Computed values

| Crystal | Space group | Case | Theory | Surface energy [J/m^2] |
|---|---|---|---|---|
| (100)-oriented Rh2YZn2 surface | No. 127 | film 18.0 angstroms in thickness | DFT (r2SCAN) | 1.85 |